Computed values

HSE06+BSE gives hexagonal BI3 (P63/m) an Eb (lowest direct exciton) of 2.197 eV and an EX (lowest bright state) of 2.989 eV.